Calculated properties

crystal & system & method & mean C–Mo bond distance between adsorbate and surface [Å] & mean N–Mo bond distance between adsorbate and surface [Å] & mean fragment charge (Bader) for the largest adsorbed piece of a molecule [e] & change in surface dipole moment per simulation cell from the uninhibited surface (positive when its positive end faces outward) [e Å] \\
\hline
bare Mo(110) & inhibitor layer of 1,2,4-triazole (bound by triazole → C2H3N3*), 1.54 nm² cell, 0.7 molecules per nm² & r2SCAN+rVV10 & 2.48 & 2.13 & -1.94 & 0.30 \\